Simulation summary

According to ωB97M(2)//PBE0-D3(BJ), the gas-phase reaction SiH2(NEt2)2 → SiH(NEt2) + HNEt2 (remark: not checked against measurements) has a ΔH^‡(298 K), single step of 282.2 kJ/mol.
According to ωB97M-V//PBE0-D3(BJ), the gas-phase reaction Al(NEtMe)3 + H2O → Al(NEtMe)2(OH) + HNEtMe (remark: not checked against measurements; the saddle lies below the separated products; the reactants first form a complex; the barrier from the reactants' complex may be much higher) has an enthalpy of activation, ΔH‡, at T = 298 K for a single step, with separated reactants as the zero of enthalpy of -57.4 kJ/mol, an activation Gibbs energy ΔG‡ at 298 K and 1 bar for a single step, with separated reactants as the zero of energy of -6 kJ/mol, an activation Gibbs energy ΔG‡ at 500 K and 1 bar for a single step, with separated reactants as the zero of energy of 29 kJ/mol and an activation Gibbs energy ΔG‡ at 700 K and 1 bar for a single step, with separated reactants as the zero of energy of 63 kJ/mol.
According to ωB97M(2)//PBE0-D3(BJ), the gas-phase reaction Zn(NiPr2)2 → ZnH(NiPr2) + iPrN=CMe2 (remark: not checked against measurements) has a ΔH^‡(298 K), single step of 171.4 kJ/mol.
At the ωB97M-V//PBE0-D3(BJ) level, the gas-phase reaction Hdmap → CH3CHCHN(CH3)CH3 + H2O (Hdmap: 1-dimethylamino-2-propanol) (remark: this method missed its lab check on main-group barriers) shows a ΔH‡_298 (single step) of 277.5 kJ/mol.
According to CCSD(T)//PBE0-D3(BJ), the gas-phase reaction Te(iPr)2 + H2O → Te(iPr)(OH) + C3H8 (remark: not checked against measurements; the barrier from the reactants' complex may be much higher) has an enthalpy of activation, ΔH‡, at T = 298 K for a single step, with separated reactants as the zero of enthalpy of 251.8 kJ/mol.
At the PBE0-D3(BJ)//ωB97X-D3(BJ) level, the gas-phase ligand exchange Al(CH3CH(CH3)O)(CH3)2 + Si2H6 → AlH(CH3CH(CH3)O)(CH3) + CH3SiH2SiH3 (remark: not checked against measurements) shows an enthalpy barrier at 298 K with respect to the free reactants on the singlet potential energy surface of 83.5 kJ/mol.
At the r2SCAN-D4//ωB97X-D3(BJ) level, the reaction of TiCl4 with SiHCl3 to form Ti(SiCl3)Cl3 and HCl in the gas phase (remark: not checked against measurements) shows an enthalpy barrier at 298 K with respect to the free reactants on the singlet potential energy surface of 188.1 kJ/mol.
According to CCSD(T)//ωB97X-D3(BJ), the vapor-phase abstraction reaction of GaF3 with hydrogen atoms producing GaF2 and HF (remark: the same calculation in ωB97M-V missed its lab check on activation energies; its basis overbinds saddles with such heavy atoms, so the barrier is probably too low) has an enthalpic barrier at 298 K from infinitely separated reactants along the doublet reaction path of 35.3 kJ/mol.
At the PBE0-D3(BJ)//ωB97X-D3(BJ) level, the gas-phase abstraction Ru(C6H6)(chd) + OH → Ru(cyclo[CH2CHCHCHCHCH])(C6H6) + H2O (chd: 1,3-cyclohexadiene) (remark: the same calculation in ωB97M-V missed its lab check on activation energies; part of the path wasn't followed, so the barrier may be higher) shows an enthalpic barrier at 298 K from infinitely separated reactants along the doublet reaction path of -69.5 kJ/mol.
At the ωB97M(2)//PBE0-D3(BJ) level, the gas-phase reaction Rh(EtCp)(CO)2 + NH3 → Rh(NH2)(CO)2 + EtCpH (remark: not checked against measurements; the saddle lies below the separated products; the barrier from the reactants' complex may be much higher) shows an enthalpy of activation, ΔH‡, at T = 298 K for a single step, with separated reactants as the zero of enthalpy of 137.8 kJ/mol.
According to PW6B95-D3(BJ)//ωB97X-D3(BJ), the gas-phase oxidative addition Ru(CH3)Cp(CO) + SiH2Cl2 → Ru(SiH2Cl)(CH3)CpCl(CO) (remark: the same calculation in ωB97M-V missed its lab check on activation energies; part of the path wasn't followed, so the barrier may be higher) has an enthalpy barrier at 298 K with respect to the free reactants on the singlet potential energy surface of -48.8 kJ/mol.
According to CCSD(T)//ωB97X-D3(BJ), the vapor-phase abstraction reaction of SiH2Cl2 with hydrogen atoms producing SiH2Cl and HCl (remark: the same calculation in ωB97M-V missed its lab check on activation energies; part of the path wasn't followed, so the barrier may be higher) has an enthalpic barrier at 298 K from infinitely separated reactants along the doublet reaction path of 53.8 kJ/mol.
According to CCSD(T)//PBE0-D3(BJ), the gas-phase reaction Ni(Me-amd)2 → Ni(CH3NC(CH3)NCH2) + HMe-amd (HMe-amd: N,N'-dimethylacetamidine, Me-amd: N,N'-dimethylacetamidinate) (remark: the same calculation in ωB97M-V missed its lab check on main-group barriers; the saddle lies below the separated products; the program warned about an electronic state; a bond opens before this saddle, over an unknown barrier) has a ΔH‡_298 (single step) of 200.3 kJ/mol.
At the PBE0-D3(BJ) level, the gas-phase reaction InH2(NHtBu) → InH2(NH2) + Me2C=CH2 (remark: not checked against measurements) shows a ΔH^‡(298 K), single step of 267.6 kJ/mol and an activation entropy ΔS‡ at T = 298 K and p = 1 bar for a single step of 10 J/(mol K).
At the ωB97M-V//PBE0-D3(BJ) level, the gas-phase reaction TiCl4 + H2 → TiHCl3 + HCl (remark: not checked against measurements) shows an enthalpy of activation, ΔH‡, at T = 298 K for a single step, with separated reactants as the zero of enthalpy of 165.1 kJ/mol, an activation Gibbs energy ΔG‡ at 298 K and 1 bar for a single step, with separated reactants as the zero of energy of 193 kJ/mol, an activation Gibbs energy ΔG‡ at 500 K and 1 bar for a single step, with separated reactants as the zero of energy of 214 kJ/mol and an activation Gibbs energy ΔG‡ at 700 K and 1 bar for a single step, with separated reactants as the zero of energy of 235 kJ/mol.
At the CCSD(T)//ωB97X-D3(BJ) level, the gas-phase reaction H2O + Si(NH2)(OSiH3)3 → NH3 + Si(OH)(OSiH3)3 (second reactant: a molecular model of an amino group on oxide; surface modeled: silicon oxynitride) (remark: not checked against measurements) shows an enthalpy barrier at 298 K with respect to the free reactants on the singlet potential energy surface of 90.9 kJ/mol.
At the r2SCAN-D4//PBE0-D3(BJ) level, the gas-phase reaction ZnI2 + HF → ZnFI + HI (remark: not checked against measurements; the saddle lies below the separated products; the barrier from the reactants' complex may be much higher) shows an enthalpy of activation, ΔH‡, at T = 298 K for a single step, with separated reactants as the zero of enthalpy of 47.3 kJ/mol.
At the PW6B95-D3(BJ)//ωB97X-D3(BJ) level, the gas-phase ligand-exchange reaction MoO2F2 + SiH2Cl2 → MoH(O)2F + SiHCl2F (remark: not checked against measurements) shows an enthalpy barrier at 298 K with respect to the free reactants on the singlet potential energy surface of 56.9 kJ/mol.
At the r2SCAN-D4//PBE0-D3(BJ) level, the gas-phase reaction Mo(OMe)6 + H2O → Mo(OH)(OMe)5 + MeOH (remark: not checked against measurements; the barrier from the reactants' complex may be much higher) shows an enthalpy of activation, ΔH‡, at T = 298 K for a single step, with separated reactants as the zero of enthalpy of 46.3 kJ/mol.
At the PBE0-D3(BJ)//ωB97X-D3(BJ) level, the gas-phase silylation HfCl4 + SiH2Cl2 → Hf(SiHCl2)Cl3 + HCl (remark: not checked against measurements; the saddle lies below the separated products) shows an enthalpy barrier at 298 K with respect to the free reactants on the singlet potential energy surface of 174.5 kJ/mol.
At the ωB97M(2)//PBE0-D3(BJ) level, the gas-phase reaction ZrCl3(NHMe) → ZrHCl3 + HN=CH2 (remark: not checked against measurements; the saddle lies below the separated products) shows a ΔH^‡(298 K), single step of 185.0 kJ/mol.
At the PBE0-D3(BJ)//ωB97X-D3(BJ) level, the gas-phase protolysis Si(CH3)3(N(CH3)2) + N2H4 → Si(CH3)2(N(CH3)2)(NHNH2) + CH4 (remark: the same calculation in ωB97M-V missed its lab check on activation energies) shows an enthalpy barrier at 298 K with respect to the free reactants on the singlet potential energy surface of 179.6 kJ/mol.
According to r2SCAN-D4//PBE0-D3(BJ), the gas-phase reaction Co(MeCp)(CO)2 + NH3 → Co(NH2)(CO)2 + MeCpH (remark: not checked against measurements; the saddle lies below the separated products; the products need a change of spin; the barrier from the reactants' complex may be much higher) has an enthalpy of activation, ΔH‡, at T = 298 K for a single step, with separated reactants as the zero of enthalpy of 167.7 kJ/mol.
According to r2SCAN-D4//ωB97X-D3(BJ), InCl3 + HCOOH → In(HCOO)Cl2 + HCl (gas-phase protonolysis) (remark: the same calculation in ωB97M-V missed its lab check on activation energies; the saddle lies below the separated products) has an enthalpy barrier at 298 K with respect to the free reactants on the singlet potential energy surface of -16.1 kJ/mol.